First-principles data

Si2CGe (Cm), -1.2% uniaxial strain along [100]
functional: PET-OMAD-S (machine-learned potential)
volume: 15.0 Å3/atom